anatase-type SnO2, +1.2% biaxial strain in the (001) plane by r2SCAN → hole conductivity effective mass (directional harmonic mean) 2.864 m0, total energy per atom referenced to zero strain 3.164 meV atom⁻¹, average in-plane normal stress (+ tensile, − compressive) 3.060 GPa
monoclinic ordered SnS0.5Se1.5 (space group C2) by PBEsol → hole conductivity effective mass (directional harmonic mean) 0.387 m0
monoclinic ordered Cs0.5Na0.5GeBr3 (space group Pm) by LDA (remark: doubtful) → hole conductivity effective mass (directional harmonic mean) 1.930 m0
Hf3ZrSe8 (space group C2/m) by PBE → hole conductivity effective mass (directional harmonic mean) 0.513 m0
cubic perovskite SrTiO3, +1.5% uniaxial strain along [111] by rSCAN → hole conductivity effective mass (directional harmonic mean) 1.189 m0
monoclinic CuGaSi2O6 (space group C2/c), on the lattice of CuAlSi2O6 by PBE (remark: doubtful) → hole conductivity effective mass (directional harmonic mean) 5.429 m0
PbZnO2 (space group P4/nmm), +3% biaxial strain in the (001) plane, other dimensions held by PBE+D3(BJ) → hole conductivity effective mass (directional harmonic mean) 0.775 m0
GeC (space group P63/mmc) by PBE (remark: doubtful) → hole conductivity effective mass (directional harmonic mean) 0.496 m0
calcite CaCO3 by PBE → hole conductivity effective mass (directional harmonic mean) 2.667 m0
rhombohedral ordered Al0.5In0.5GaO3 (space group R3), on the lattice of ScInGa2O6 by PBEsol (remark: doubtful) → hole conductivity effective mass (directional harmonic mean) 1.769 m0
trigonal HgTiCO (space group P3m1) by optB88-vdW → hole conductivity effective mass (directional harmonic mean) 1.650 m0
monoclinic ordered CdSe0.25Te0.75 (space group Cm), +2.4% biaxial strain in the (100) plane by PW91 → hole conductivity effective mass (directional harmonic mean) 0.136 m0, total energy per atom referenced to zero strain 8.145 meV atom⁻¹, average in-plane normal stress (+ tensile, − compressive) 1.508 GPa
monoclinic LaTaO4 (space group P2/c), +1% uniaxial strain along [001], other dimensions held by PBEsol → hole conductivity effective mass (directional harmonic mean) 1.871 m0, total energy per atom referenced to zero strain 1.124 meV atom⁻¹, uniaxial stress (tension positive) 2.599 GPa
tetragonal ordered KCl0.5Br0.5 (space group P4/mmm), at 1.5 GPa by RPBE → hole conductivity effective mass (directional harmonic mean) 1.636 m0
tetragonal ordered SrHf0.5Ti0.5O3 (space group P4/mmm), -1.5% uniaxial strain along [100] by PBE → hole conductivity effective mass (directional harmonic mean) 1.218 m0
WMo3Se8 (space group Pmm2) by optB88-vdW → hole conductivity effective mass (directional harmonic mean) 0.968 m0
monoclinic ordered Zr0.5Ti0.5O2 (space group P2/c), +2% biaxial strain in the (010) plane, other dimensions held by PBEsol (remark: doubtful) → hole conductivity effective mass (directional harmonic mean) 1.753 m0
hexagonal MgBeSe2 (space group P63mc) by PBE → hole conductivity effective mass (directional harmonic mean) 0.544 m0, Hill-averaged shear modulus G_H 24.70 GPa, isotropic Young's modulus in the Voigt–Reuss–Hill (VRH) scheme 64.48 GPa, stiffness matrix element C11 86.42 GPa, stiffness matrix element C12 37.00 GPa
tetragonal Pb3ZrTi2O9 (space group P4mm) by PBE → hole conductivity effective mass (directional harmonic mean) 0.607 m0
rhombohedral KO3Br (space group R3m) by PBEsol+D3 (remark: doubtful: it relaxed to a cell whose proportions differ from the given one's by over 8%) → hole conductivity effective mass (directional harmonic mean) 1.446 m0
CaB2I8 (space group P-3m1) by PBEsol+D3(BJ) → hole conductivity effective mass (directional harmonic mean) 2.596 m0
BeZnS2 (space group R3m), +1% biaxial strain in the (0001) plane by AM05 → hole conductivity effective mass (directional harmonic mean) 0.473 m0, total energy per atom referenced to zero strain 1.891 meV atom⁻¹, average in-plane normal stress (+ tensile, − compressive) 1.804 GPa
Sc2InGaSe6 (space group R3) by PBEsol (remark: doubtful) → hole conductivity effective mass (directional harmonic mean) 0.663 m0
orthorhombic Sc2PbS4 (space group Pnma) by PBEsol (remark: doubtful) → hole conductivity effective mass (directional harmonic mean) 0.639 m0
tetragonal Sc2AsPO8 (space group I-4m2), +1.5% biaxial strain in the (001) plane, other dimensions held by mBJ → hole conductivity effective mass (directional harmonic mean) 4.211 m0
tetragonal K3NbO8 (space group I-42m), on the lattice of Rb3NbO8 by revTPSS (remark: doubtful) → hole conductivity effective mass (directional harmonic mean) 5.061 m0
cubic SrSe (space group Fm-3m) by PBE+D3(BJ) → hole conductivity effective mass (directional harmonic mean) 0.409 m0
tetragonal Ba3Bi2O6 (space group I4/mmm) by PBEsol → hole conductivity effective mass (directional harmonic mean) 0.190 m0, Hill-averaged shear modulus G_H 32.99 GPa, isotropic Young's modulus in the Voigt–Reuss–Hill (VRH) scheme 86.73 GPa, stiffness matrix element C11 170.9 GPa, stiffness matrix element C12 41.95 GPa
orthorhombic MgZn2Se3 (space group Imm2), +3% uniaxial strain along [001] by RPBE → hole conductivity effective mass (directional harmonic mean) 0.328 m0, total energy per atom referenced to zero strain 2.873 meV atom⁻¹, uniaxial stress (tension positive) 1.234 GPa
rhombohedral Sc5In2N7 (space group R-3m), +0.75% biaxial strain in the (0001) plane by r2SCAN → hole conductivity effective mass (directional harmonic mean) 0.420 m0
orthorhombic SrCdAsI (space group Pmm2) by PBEsol (remark: doubtful) → hole conductivity effective mass (directional harmonic mean) 2.167 m0
monoclinic ordered In0.2Ga0.4Al0.4As (space group Cm) by PBE → hole conductivity effective mass (directional harmonic mean) 0.102 m0